compound & symmetry & theory & atomic volume [A^3/atom] \\
\hline
tetragonal Sr$_{2}$AgAl & P4/mmm, #123 & DFT-LDA & 27.6 \\